Simulation summary

Formula  Space group  Theory  Result
Cu1 I1 O6 Sr2  I4/m  r2SCAN meta-GGA  ρλ product along the least favorable axis 159 ×10⁻¹⁶ Ω m²; spin polarisation of the current 5 %
Zr4InC3  P63/mmc  r2SCAN meta-GGA  ρλ product along the least favorable axis 92.6 ×10⁻¹⁶ Ω m²
BaIrAl9  P63/mmc  r2SCAN meta-GGA  ρλ product along the least favorable axis 22.9 ×10⁻¹⁶ Ω m²
PtAu5  C2/m  r2SCAN meta-GGA  ρλ product along the least favorable axis 11.0 ×10⁻¹⁶ Ω m²
Ca1 Cu4 In8  I4/mmm  r2SCAN meta-GGA  ρλ product along the least favorable axis 17.4 ×10⁻¹⁶ Ω m²
Ir4 La6 Pd1  I-42m  r2SCAN meta-GGA  ρλ product along the least favorable axis 27.3 ×10⁻¹⁶ Ω m²
Ca2Pd4AlGe3  P-4m2  r2SCAN meta-GGA  ρλ product along the least favorable axis 23.4 ×10⁻¹⁶ Ω m²
B1 Ir1 Ni2 Zn1  P4/mmm  r2SCAN meta-GGA  ρλ product along the least favorable axis 67.7 ×10⁻¹⁶ Ω m²